First-principles data

Formula & Symmetry & Functional & Volume [Å3/atom] \\
\hline
Sc4Pd2AuGa & R-3m & PBEsol & 18.1 \\
InGe3 & I4/mmm & r2SCAN & 20.7 \\
Al2PAs & I-42d & PBEsol+D3(BJ) & 21.2 \\
Ga2PSb & I-42d & r2SCAN+D3(BJ) & 23.8 \\
KRhTe2 & P-3m1 & r2SCAN & 28.3 \\
Ga5P4Sb & I-4 & PBEsol & 21.5 \\
VTa2Si2 & P4/mbm & MACE-MPA-0 (machine-learned potential) & 14.6 \\
Hf5ZrZn2O2 & Amm2 & PBEsol & 16.0 \\